tetragonal beta-bismuth sesquioxide
functional: HSE06
electron effective mass: 0.34 m₀